Computed values

We ran DFT-r2SCAN on a Zn atom (bonded to 4 O; to 5 O without the defect; 2.38 Å from the defect) at an O vacancy (charge 0; the missing O was bonded to 1 In, 1 Ga and 2 Zn; nearest metals In at 1.7 Å, Ga at 1.7 Å, Zn at 2.4 Å, Zn at 2.8 Å and In at 3.6 Å) in am-InGaZnO₄ (remark: not checked against measurements; a learned potential made the glass; with the core hole its sign may differ) and found that its ΔEB(Zn 1s, initial state) with respect to the pristine-film Zn average is -0.07 eV and its Zn 1s binding energy shift in the initial-state approximation, relative to the same atom without the defect is -0.10 eV.

We ran r2SCAN with HSE06 band edges on a carbon dopant on an yttrium site (C_Y) in cubic yttrium oxide (Ia-3, cubic) (24d site, 6-fold O coordination, mean distance 2.28 Å) (remark: a charge may not be stable; this method missed its lab check on levels) and found that its 0–0 transition energy for hole capture starting from charge state -2 is 5.03 eV, its Franck-Condon shift dFC for capture of a hole by a center of charge -2 is 1.35 eV, its mean phonon energy ħω for hole capture at q = -2 is 91 meV, its lower bound on the Huang–Rhys factor S for hole capture in charge state -2 is 14.8, its crossing-point barrier for nonradiative multiphonon hole capture by the center in charge state -2 is 2.50 eV and its spectral width of the emission at T = 300 K (h⁺ capture, initial q = -2) is 0.85 eV.

We ran r2SCAN+rVV10 on ZnO (wurtzite), Ca content 25% of cation sites (stress-free, Zn₃₆Ca₁₂O₄₈ SQS supercell, one configuration) and found that its effective coordination number around Zn is 4.0, its d_mean(Zn), bond length is 1.978 angstrom, its effective coordination number around Ca is 4.1, its d_mean(Ca), bond length is 2.221 angstrom, its effective coordination number around O is 3.7 and its d_mean(O), bond length is 2.011 angstrom.

We ran DFT-PBEsol on rhombohedral Y₂Zn₁₇ (R-3m, rhombohedral) (r2SCAN-relaxed structure) and found that its ballistic conductance per unit area across the (0001) plane is 0.390 ×10¹⁵ S/m², its ballistic conductance per unit area across the (10-10) plane is 0.382 ×10¹⁵ S/m², its ballistic conductance per unit area across the (11-20) plane is 0.377 ×10¹⁵ S/m² and its ballistic conductance per unit area across the (10-11) plane is 0.389 ×10¹⁵ S/m².

We ran DFT-r2SCAN on the bound F–vacancy pair, with the vacancy on the Sc site, in cubic scandium trialuminide (Al₃Sc) (Pm-3m, cubic) (F coordination: 3 Al, incl. E_f(V_Sc) vs. elemental Sc, F source: HF, H₂ released) (remark: not checked against measurements) and found that its heat of solution without zero-point correction is 2.28 eV and its ZPE-corrected solution energy is 2.22 eV.

When a Zn atom (bonded to 5 O at 1.97 to 2.34 Å) in amorphous phase of In-Ga-Zn-O with 5:1:6 cation stoichiometry (pristine, quenched model 1) is calculated with DFT-r2SCAN (remark: such values missed their lab check; a learned potential made the glass), the ⁶⁷Zn quadrupole coupling constant (C_Q) is 16.1 MHz and the electric field gradient asymmetry parameter is 0.69.

When gas-phase silyl group transfer between RhCl(PF₃)₂ and SiH₄ producing Rh(SiH₃)(PF₃)₂ and HCl is calculated with ωB97X-D3(BJ), the length of the reacting Rh–Cl bond in the first reactant is 2.26 angstrom, the MBO of the reacting Rh–Cl bond in reactant 1 is 0.86, the Hirshfeld charge q_Rh in reactant 1 is 0.13 e, the reacting H-Si bond distance in reactant 2 is 1.48 angstrom and the MBO(H–Si) for the reacting bond in the second reactant is 0.96.

We ran ωB97M-V//r2SCAN+rVV10 on the etch reaction ZnF2(s) + Hacac(g) → ZnF(acac)(g) + HF(g) of bulk ZnF2 (P42/mnm) (remark: only r2SCAN+rVV10 has a lab check's verdict) and found that its overall ΔE per removed atom is 2.14 eV.